Computed values

We ran r2SCAN meta-GGA on the (H_i–Sn_Ge) defect complex in zinc blende Si0.5Ge0.5 (an ordered alloy, charge -1, C3v symmetry, local vibrational mode: the 2nd highest of 4, a bend or wag of H across its bond to Si, 2-fold degenerate) (remark: the cell may be too small) and found that its share of the mode's kinetic energy (on the defect's H) is 0.98.

When the etch step (*Si)SiCl3 + Cl(g) → *Si• + SiCl4(g) (Cl• breaking the last Si-Si back bond; once the site has reacted with 2 HCl) on Si(111) capped by a monolayer of H, one on each topmost Si (1.15 nm² supercell) is calculated with HSE06-D3(BJ)//r2SCAN+rVV10 (remark: this method missed its lab check on barriers; a barrierless path may exist; its electronic state is in doubt; semilocal DFT tends to lower or remove radicals' barriers; the path was followed in a higher electronic state; without the halogen atom's spin-orbit coupling), the transition-state energy (relative to the separated reactants) is 0.30 eV.

When a Ni_Si center in 4H-carborundum (2b site, CN = 4 (C), d_avg = 1.89 Å) is calculated with r2SCAN meta-GGA, the distance from the Ni atom to its nearest neighbour, C (charge +2) is 1.90 Å, the displacement of the Ni atom from the lattice site (charge +2) is 0.03 Å, the distance from the Ni atom to its nearest neighbour, C (charge +1) is 1.92 Å, the displacement of the Ni atom from the lattice site (charge +1) is 0.03 Å, the distance from the Ni atom to its nearest neighbour, C (charge 0) is 1.94 Å and the displacement of the Ni atom from the lattice site (charge 0) is 0.01 Å.

When Gd on Ga's site in wurtzite GaN in P63mc (neutral, 1e20 defects/cm³) is calculated with HSE06 (partly with r2SCAN force constants) + T-matrix and Boltzmann transport (remark: the same calculation in r2SCAN missed its lab check; from a small supercell, whose images affect the defect strongly), the mean phonon-defect scattering rate from the force-constant change alone (1 THz) is 0.18 ns⁻¹, the mean phonon-defect scattering rate from the force-constant change alone (1.5 THz) is 1.0 ns⁻¹, the mean phonon-defect scattering rate from the force-constant change alone (2 THz) is 3.8 ns⁻¹, the mean phonon-defect scattering rate from the force-constant change alone (3 THz) is 46 ns⁻¹, the mean phonon-defect scattering rate from the force-constant change alone (4 THz) is 95 ns⁻¹ and the mean phonon-defect scattering rate from the force-constant change alone (6 THz) is 25 ns⁻¹.

We ran LAK on r2SCAN geometries on a Zn atom (bonded to 5 O; 3.85 Å from the defect) at an O vacancy holding one H (charge +1; as H on metal; the missing O was bonded to 1 In and 2 Ga; nearest metals Ga at 1.8 Å, In at 2.1 Å, Ga at 2.8 Å, Ga at 3.2 Å and Ga at 3.2 Å) in amorphous mixed oxide of indium, gallium and zinc in the atomic proportions 1:3:2 (remark: such values missed their lab check; a learned potential made the glass) and found that its quadrupole coupling C_Q of ⁶⁷Zn is 16.1 MHz.

We ran ωB97M-V//ωB97X-D3(BJ) on gaseous Si(CH2Ph)F3 (name: (benzyl)trifluorosilane) (remark: the ion is at best metastable) and found that its Si 3p share of the extra electron's orbital in the relaxed anion is 29 %, its Si 3s share of the extra electron's orbital in the relaxed anion is 24 %, its C 2p share of the extra electron's orbital in the relaxed anion is 17 %, its F 2p share of the extra electron's orbital in the relaxed anion is 9 %, its C 2s share of the extra electron's orbital in the relaxed anion is 4 % and its share of the extra electron's orbital in the relaxed anion that lies outside the free atoms' occupied shells is 12 %.

We ran r2SCAN+rVV10//rev-vdW-DF2 on SiH3OC(CH3)(CHC(CH3)(O))* → acac* + SiH3* on Mo(111) (acac: acetylacetonate) (remark: the same calculation in rev-vdW-DF2 missed its lab check; it probably has a faster way to split; only an estimate, as no saddle converged) and found that its energy of the transition state relative to the gas-phase reactant is -4.11 eV.

We ran PBEsol on r2SCAN geometries on Ni impurity in tantalum metal in Im-3m, no. 229 (remark: the same calculation in r2SCAN missed its lab check on differences between solutes) and found that its equilibrium activation energy of diffusion by vacancies, from its most stable site is 4.26 eV.